r2SCAN predicts that a (11-20)-oriented surface of wurtzite cadmium monoxide (5.4 Å thick film) has an electron affinity of 4.8 eV.

PET-OMAD-S (machine-learned potential) predicts that $\mathrm{Ti_{Zr}}$ (next to 4 Hf, 4 Zn and 4 Zr) in tetragonal HfZr$_4$Zn$_3$ [P4/mmm, tetragonal] (on 1 of 16 sublattice sites) has a substitution energy of 0.1 eV.

HSEsol predicts that a (100)-oriented surface of tetragonal Ga$_5$As$_2$Sb$_3$ [I-4m2, tetragonal] (6.3 Å thick film) has an ionization energy of 5.0 eV.

r2SCAN predicts that K substituting for Ag in AgHg2BSe4 [I-4] (1 in 4) has a substitution energy of -0.9 eV.

PET-OMat-S (machine-learned potential) gives neutral $\mathrm{Ga_{Ag}}$ in tetragonal Au$_5$AgGa [P4/mmm, tetragonal] (supercell size: 28 atoms, reference: pure elements) a formation energy of 0.0 eV.

r2SCAN predicts that Ir substituting for Co (14-fold site) in Y2Co17 [R-3m] (1 in 34) has a density of states within about 0.4 eV of the Fermi level of 0.907 states/eV per atom, a spin polarisation near the Fermi level of -67.08 %, a net spin moment of the cell of 56.48 μB and a largest spin moment on one atom of 1.963 μB.

r2SCAN predicts that monoclinic BaSrSnGe [C2, monoclinic] has a lattice constant a of 5.092 Å, a lattice constant b of 12.21 Å, a lattice constant c of 4.421 Å, a density of 5.031 g/cm³, a mean distance to the nearest neighbour of 3.136 Å and a mean distance from Sn to its 2 nearest neighbours of 2.810 Å.

BEEF-vdW predicts that $\mathrm{Ge_{In}}$ in orthorhombic LaZn$_2$In [Pmma, orthorhombic] (on 1 of 8 sublattice sites) has a density of states within about 0.4 eV of the Fermi level of 0.543 states/eV per atom.

OFR2 predicts that $\mathrm{Mg_{Zr}}$ in CdI2-type zirconium(IV) telluride (on 1 of 9 sublattice sites) (remark: doubtful) has a density of states within about 0.4 eV of the Fermi level of 0.294 states/eV per atom.

r2SCAN predicts that a (10-10) film of Sr2LaAg6 (about 14 Å thick ({11-20} on the underlying hexagonal axes), with Au for the outermost Ag) has a work function of 3.3 eV.

HSE06 predicts that $\mathrm{Mn_{Co}}$ in tetragonal ScCoAl$_5$ [P4/mmm, tetragonal] (on 1 of 4 sublattice sites) has a substitution energy of 2.6 eV.

r2SCAN predicts that a (100)-oriented surface of tetragonal MgAg$_2$GeS$_4$ [I-4, tetragonal] (8.5 Å thick film) has an ionization energy of 6.2 eV.

HSE06 gives $\mathrm{Ag_{Cu}}$ (site 2 of 3) in monoclinic Cu$_3$ZnF$_8$ [Cm, monoclinic] (on 1 of 9 sublattice sites) a largest spin moment on one atom of 0.855 μB.

r²SCAN0 gives $\mathrm{S_{O}}$ in orthorhombic ScOF (scandium oxide fluoride) [Pnma, orthorhombic] (on 1 of 16 sublattice sites) a computed widest gap near the Fermi level of 6.694 eV and a computed gap between filled and empty levels of 6.694 eV.

PBEsol predicts that trigonal ZrTa$_3$W$_8$ [P3m1, trigonal] has a volume of 17 Å³ per atom.

r2SCAN gives monoclinic Sr$_2$PdTeO$_6$ [C2/m, monoclinic] a lattice constant a of 10.76 Å, a lattice constant b of 5.406 Å and a lattice constant c of 5.050 Å.

PET-MAD-S 1.6 (machine-learned potential) predicts that a (010)-oriented surface of orthorhombic TlCNS [Pbcm, orthorhombic] (16.7 Å thick film) has a surface energy of 0.2 J/m².

PET-OMAD-S (machine-learned potential) predicts that trigonal Mg$_3$RhCu$_2$ [P-3m1, trigonal] has a shear modulus (Hill average) of 29.45 GPa, a Young's modulus (Hill average) of 79.33 GPa, an elastic constant C11 of 157.0 GPa, an elastic constant C12 of 63.89 GPa, an elastic constant C13 of 43.35 GPa and an elastic constant C33 of 163.3 GPa.

r²SCAN+rVV10 gives neutral $\mathrm{Sn_{Ga}}$ in hexagonal Fe$_3$GaSn$_2$ [P6/mmm, hexagonal] (supercell size: 36 atoms, reference: pure elements) (remark: doubtful: it includes the strain energy of another functional's geometry) a formation energy of 0.4 eV.

r2SCAN predicts that the (110) surface of Sr4ZnIn3 [P4/mmm] (8.3 Å film) has a work function of 3.1 eV.

HISS gives a (10-10)-oriented surface of hexagonal BaPdO$_3$ [P6$_3$mc, hexagonal] (4.9 Å thick film) a computed band gap of 3.9 eV.

r²SCAN+rVV10 predicts that a (110)-oriented surface of tetragonal BeCdO$_2$ [I-42d, tetragonal] (9.8 Å thick film) (remark: doubtful: it includes the strain energy of another functional's geometry) has a surface energy of 1.3 J/m².

LDA gives the (100) surface of IrPd3 [I4/mmm] (7.8 Å film) a work function of 5.6 eV.

r2SCAN gives rhombohedral Mg$_3$IrO$_6$ [R-3, rhombohedral] (remark: not the ground state) a largest spin moment on one atom of 1.408 μB.

HSE06 predicts that neutral $\mathrm{H_{i}}$ in rhombohedral InAl$_6$P$_4$As$_3$ [R3m, rhombohedral] (supercell of 42 atoms) has a computed widest gap near the Fermi level of 2.082 eV and a computed gap between filled and empty levels of 0.000 eV.

LDA gives a (001)-oriented surface of tetragonal ScRu$_4$Sn$_6$ [I-42m, tetragonal] (9.8 Å thick film) (remark: doubtful: it includes the strain energy of another functional's geometry) a surface energy of 1.8 J/m².

PBEsol predicts that $\mathrm{Sb_{S}}$ (site 3 of 4) in monoclinic Hg$_2$Zn$_3$S$_4$Se [Cm, monoclinic] (on 1 of 20 sublattice sites) has a computed widest gap near the Fermi level of 0.361 eV and a computed gap between filled and empty levels of 0.000 eV.

WC predicts that rhombohedral K$_5$LiAs$_2$ [R-3m, rhombohedral] has a computed band gap of 0.5 eV.

r²SCAN+D3(BJ) gives $\mathrm{Bi_{Mo}}$ (next to 5 S and 1 Te) in monoclinic W$_2$Mo$_2$S$_7$Te [Pm, monoclinic] (on 1 of 4 sublattice sites) a substitution energy of 6.2 eV.

PBEsol predicts that $\mathrm{Sb_{Bi}}$ in cubic Ga$_4$As$_3$Bi [P-43m, cubic] (on 1 of 4 sublattice sites) has a substitution energy of -0.6 eV.

HSE06 predicts that a (010)-oriented surface of monoclinic Si (elemental silicon) [C2/m, monoclinic] (7.7 Å layer with hydrogen surface passivation) has a computed smallest direct gap of 2.977 eV and a surface energy relative to the bulk and H2 molecules of 0.105 J/m². As measured, bulk Si (phase not stated) has a smallest direct gap of 3.4 eV (4.2 K, at the Γ point).

BLYP predicts that Ir substituting for Ge in Ge [P-3m1] (1 in 36) has a computed gap between filled and empty levels of 0.000 eV.